Computed values

With RPBE on rescaled rev-vdW-DF2 geometries, we obtain for a single Ta_Rh defect on a site 4.5 Å under the stepped (211) surface of Rh (remark: the same calculation in rev-vdW-DF2 missed its lab check on pure metals) a substitution energy of Ta for Rh relative to bulk Ta and bulk Rh of -1.87 eV. With rev-vdW-DF2, we obtain for the In_Ni defect 0.3 Å beneath the Ni/Si-terminated (111) surface of NiSi (unit cell with b < a < c, In leaves the site during geometry optimization) (remark: this method missed its lab check on pure metals; metastable, as the impurity lies lower away from the site) an In-for-Ni substitutional energy with μ(In) = E(InH3, gas) − (3/2)E(H2, gas) and μ(Ni) = E(FM bulk Ni) per atom of -1.21 eV. With r2SCAN+rVV10 on rescaled rev-vdW-DF2 geometries, we obtain for Al/Sc-terminated Al3Sc(111) with one outermost Al atom replaced by In (remark: the same calculation in rev-vdW-DF2 missed its lab check on pure metals) a substitution energy of In for Al (In referenced to gas-phase InH3 minus 3/2 H2, Al to solid Al) of -2.31 eV and an E_seg (vs. equivalent site 4.9 Å deep, negative when this site is preferred) of -0.59 eV. Calculations on substitutional As at a site 4.1 Å below the Cu(111) surface with RPBE on rescaled rev-vdW-DF2 geometries (remark: the same calculation in rev-vdW-DF2 missed its lab check on pure metals) yield a substitution energy of As for Cu (As referenced to gas-phase AsH3 minus 3/2 H2, Cu to solid Cu) of -0.11 eV. With RPBE on rescaled rev-vdW-DF2 geometries, we obtain for substitutional Mo at a site 2.2 Å below the W(110) surface (remark: the same calculation in rev-vdW-DF2 missed its lab check on pure metals) a substitution energy of Mo for W relative to bulk Mo and bulk W of -0.04 eV and an E_seg (vs. equivalent site 4.4 Å deep, negative when this site is preferred) of -0.01 eV. Calculations on one oxygen atom incorporated on the molybdenum sublattice of Mo3Si at 2.4 Å below the silicon-terminated (110) face (oxygen relaxes away from the ideal site) with r2SCAN+rVV10 on rescaled rev-vdW-DF2 geometries (remark: the same calculation in rev-vdW-DF2 missed its lab check on pure metals) yield a ΔE for host + H2O(g) → host with O replacing one Mo + H2(g) + Mo(s) of 2.73 eV and an E_seg (vs. equivalent site 4.1 Å deep, negative when this site is preferred) of -0.22 eV. With r2SCAN+rVV10 on rescaled rev-vdW-DF2 geometries, we obtain for one F solute atom at a substitutional site 4.0 Å under the FM Co(0001) surface (remark: the same calculation in rev-vdW-DF2 missed its lab check on pure metals) an E_sub (F from HF(g) − ½ H2(g), Co to FM bulk Co) of 2.92 eV. With BEEF-vdW on rescaled rev-vdW-DF2 geometries, we obtain for the Ga_Al defect 4.2 Å beneath the Al/Ni-terminated (110) surface of NiAl (remark: the same calculation in rev-vdW-DF2 missed its lab check on pure metals) a substitution energy of Ga for Al (Ga referenced to gas-phase GaH3 minus 3/2 H2, Al to solid Al) of -0.75 eV. With BEEF-vdW on rescaled rev-vdW-DF2 geometries, we obtain for one Ag dopant at a first-layer Mo lattice site of the Mo(110) slab (remark: the same calculation in rev-vdW-DF2 missed its lab check on pure metals) a substitution energy of Ag for Mo relative to bulk Ag and bulk Mo of 0.22 eV and an E_seg (vs. equivalent site 4.4 Å deep, negative when this site is preferred) of -1.79 eV. With r2SCAN+rVV10 on rescaled rev-vdW-DF2 geometries, we obtain for Zn in place of one Mo atom 4.6 Å below the Si-terminated hexagonal MoSi2(10-11) surface (remark: the same calculation in rev-vdW-DF2 missed its lab check on pure metals) a substitution energy of Zn for Mo relative to bulk Zn and bulk Mo of 3.59 eV. With BEEF-vdW on rescaled rev-vdW-DF2 geometries, we obtain for the Pt_Al defect 2.1 Å beneath the Al/Co-terminated (110) surface of CoAl (remark: the same calculation in rev-vdW-DF2 missed its lab check on pure metals) a substitution energy of Pt for Al relative to bulk Pt and bulk Al of 1.72 eV. With PBEsol on r2SCAN geometries, we obtain for Rh substituted at the Ru position in non-crystalline Ru72B28 (arithmetic mean over sites) (remark: not checked against measurements; a learned potential made the glass) a substitutional defect formation energy (bulk Rh and bulk Ru reservoirs) of -0.15 eV. With RPBE on rescaled rev-vdW-DF2 geometries, we obtain for Al in place of one Si atom in the top plane of the Si-terminated NbSi2(10-12) surface (remark: the same calculation in rev-vdW-DF2 missed its lab check on pure metals) a substitution energy of Al for Si relative to bulk Al and bulk Si of 0.64 eV and an E_seg (vs. equivalent site 4.1 Å deep, negative when this site is preferred) of 0.29 eV. Calculations on Mo substituted at the Ta position in non-crystalline Ta4N (arithmetic mean over sites) with RPBE on r2SCAN geometries (remark: not checked against measurements; a learned potential made the glass) yield a substitutional defect formation energy (bulk Mo and bulk Ta reservoirs) of 0.26 eV. Calculations on substitutional Ag at a site 2.2 Å below the Ir(111) surface with rev-vdW-DF2 (remark: this method missed its lab check on pure metals) yield a substitution energy of Ag for Ir relative to bulk Ag and bulk Ir of 1.45 eV and an E_seg (vs. equivalent site 4.4 Å deep, negative when this site is preferred) of -0.08 eV. With RPBE on rescaled rev-vdW-DF2 geometries, we obtain for substitutional In on one Si site 3.1 Å below the Si-terminated PtSi(011) surface (c > a > b cell setting) (remark: the same calculation in rev-vdW-DF2 missed its lab check on pure metals) a substitution energy of In for Si (In referenced to gas-phase InH3 minus 3/2 H2, Si to solid Si) of -1.03 eV and an E_seg (vs. equivalent site 5.1 Å deep, negative when this site is preferred) of -0.05 eV. With BEEF-vdW on rescaled rev-vdW-DF2 geometries, we obtain for As_Al in CuAl2(001) (θ phase, Al termination, depth 4.7 Å) (remark: the same calculation in rev-vdW-DF2 missed its lab check on pure metals) a substitution energy of As for Al (As referenced to gas-phase AsH3 minus 3/2 H2, Al to solid Al) of -0.11 eV. With rev-vdW-DF2, we obtain for Si_Co in CoSi(100) (Co/Si termination, site depth 3.0 Å) (remark: this method missed its lab check on pure metals; the clean slab may be magnetic; metastable, as a structure with a displaced host atom lies lower) a substitution energy ΔE_sub (Si source: solid Si, Co sink: bulk ferromagnetic Co) of 2.08 eV. With BEEF-vdW on rescaled rev-vdW-DF2 geometries, we obtain for the Pt_Al defect in the topmost plane of the Al-terminated (110) surface of Al3Ta (remark: the same calculation in rev-vdW-DF2 missed its lab check on pure metals) a substitution energy of Pt for Al relative to bulk Pt and bulk Al of -0.72 eV and an E_seg (vs. equivalent site 5.3 Å deep, negative when this site is preferred) of -0.06 eV. With r2SCAN+rVV10 on rescaled rev-vdW-DF2 geometries, we obtain for Ti in place of one Si atom 0.6 Å below the Ni-terminated δ-Ni2Si(100) surface (axes b < a < c) (remark: the same calculation in rev-vdW-DF2 missed its lab check on pure metals; the clean slab may be magnetic) a substitution energy of Ti for Si relative to bulk Ti and bulk Si of 1.05 eV. Calculations on Si in place of one Ti atom 4.6 Å below the Si/Ti-terminated C54-TiSi2(131) surface (axes a < b < c) with RPBE on rescaled rev-vdW-DF2 geometries (remark: the same calculation in rev-vdW-DF2 missed its lab check on pure metals) yield a substitution energy of Si for Ti relative to bulk Si and bulk Ti of 3.71 eV. With BEEF-vdW on rescaled rev-vdW-DF2 geometries, we obtain for one I dopant at a first-layer Ru lattice site of the Ru(10-10) slab (iodine relaxes away from the ideal site) (remark: the same calculation in rev-vdW-DF2 missed its lab check on pure metals; metastable, as the impurity lies lower away from the site) a substitution energy ΔE_sub (I source: HI gas minus 0.5 H2, Ru sink: solid Ru) of -1.10 eV and an E_seg (vs. equivalent site 4.6 Å deep, negative when this site is preferred) of -4.83 eV. With PBEsol on r2SCAN geometries, we obtain for Cu substituted at the Ta position in non-crystalline Ta39Al14N47 (arithmetic mean over sites) (remark: not checked against measurements; a learned potential made the glass) a substitutional defect formation energy (bulk Cu and bulk Ta reservoirs) of 2.04 eV. Calculations on one Sn dopant at a first-layer Ta lattice site of the Ta(110) slab with rev-vdW-DF2 (remark: this method missed its lab check on pure metals) yield a substitution energy referenced to solid α-Sn and solid Ta of -1.44 eV and an E_seg (vs. equivalent site 4.6 Å deep, negative when this site is preferred) of -1.27 eV. Calculations on the Sn_Si defect in the topmost plane of the Si-terminated (10-12) surface of TaSi2 with RPBE on rescaled rev-vdW-DF2 geometries (remark: the same calculation in rev-vdW-DF2 missed its lab check on pure metals) yield a substitution energy referenced to solid α-Sn and solid Si of -0.02 eV and an E_seg (vs. equivalent site 4.2 Å deep, negative when this site is preferred) of -1.83 eV. With RPBE on rescaled rev-vdW-DF2 geometries, we obtain for C_Ta defect at a depth of 3.3 Å in N-terminated ε-TaN(10-11) (carbon relaxes away from the ideal site) (remark: the same calculation in rev-vdW-DF2 missed its lab check on pure metals) a reaction energy for C substitution on the Ta site, consuming CH4(g) and producing 2 H2(g) and Ta(s) of 6.56 eV. With BEEF-vdW on rescaled rev-vdW-DF2 geometries, we obtain for substitutional Ti on one Si site 6.1 Å below the Si-terminated CoSi2(111) surface (remark: the same calculation in rev-vdW-DF2 missed its lab check on pure metals; the thin clean slab is slightly more stable with its upper planes slid) a substitution energy of Ti for Si relative to bulk Ti and bulk Si of -0.16 eV. Calculations on W in place of one Ir atom 0.3 Å below the Al/Ir-terminated IrAl(110) surface with r2SCAN+rVV10 on rescaled rev-vdW-DF2 geometries (remark: the same calculation in rev-vdW-DF2 missed its lab check on pure metals) yield a substitution energy of W for Ir relative to bulk W and bulk Ir of 2.65 eV and an E_seg (vs. equivalent site 4.4 Å deep, negative when this site is preferred) of -0.62 eV. With r2SCAN+rVV10 on rescaled rev-vdW-DF2 geometries, we obtain for substitutional Si at a site 2.3 Å below the Pt(111) surface (remark: the same calculation in rev-vdW-DF2 missed its lab check on pure metals) a substitution energy of Si for Pt relative to bulk Si and bulk Pt of -1.61 eV and an E_seg (vs. equivalent site 4.6 Å deep, negative when this site is preferred) of -0.17 eV. Calculations on the Si_Ir antisite 3.5 Å below the Si-terminated IrSi(011) surface (c > a > b cell setting) with BEEF-vdW on rescaled rev-vdW-DF2 geometries (remark: the same calculation in rev-vdW-DF2 missed its lab check on pure metals; a whole plane shifted sideways, so it may depend on the slab's size) yield a substitution energy of Si for Ir relative to bulk Si and bulk Ir of 1.54 eV. With rev-vdW-DF2, we obtain for the B_Si defect 0.7 Å beneath the Si/Ti-terminated (210) surface of TiSi (axes b < c < a) (remark: this method missed its lab check on pure metals) a substitution energy of B for Si (B referenced to gas-phase BH3 minus 3/2 H2, Si to solid Si) of -0.05 eV and an E_seg (vs. equivalent site 5.0 Å deep, negative when this site is preferred) of 0.53 eV. With BEEF-vdW on rescaled rev-vdW-DF2 geometries, we obtain for N in place of one Si atom in the top plane of the Si-terminated tetragonal WSi2(112) surface (N relaxes off the site) (remark: the same calculation in rev-vdW-DF2 missed its lab check on pure metals) a substitution energy of N for Si (N referenced to gas-phase NH3 minus 3/2 H2, Si to solid Si) of 1.33 eV and an E_seg (vs. equivalent site 4.4 Å deep, negative when this site is preferred) of -2.90 eV.